Computed values

OH-terminated α-cristobalite SiO<sub>2</sub>(101) with 4.9 single Si-OH groups per nm², band of the O-H stretch of hydrogen-bonded OH bonded to Hf and Si (one mode per cell) at the reacting site before the step O-HfCl3* + H2Se → O-HfCl2(SeH)* + HCl (earlier: HfCl4 binds at O-H and loses Cl as HCl), computational cell 1.6 nm² in area by DFT (PBEsol) (remark: not checked against measurements; rough, from few k-points) => infrared intensity per cell, sum of the two in-plane polarizations 920 km/mol
amorphous Si<sub>3</sub>N<sub>4</sub> with 4.3 NH<sub>2</sub>/nm² and 4.3 NH/nm², band of the antisymmetric N-H stretch of NH2 bonded to Si (the lower in wavenumber of 2 such; one mode per cell) at the reacting site before the step N-H* + HfCl4 → N-HfCl3* + HCl, computational cell 1.2 nm² in area by r2SCAN+rVV10 (remark: not checked against measurements; one small patch, and a learned potential made the glass) => infrared intensity per cell for polarization perpendicular to the surface 0.7 km/mol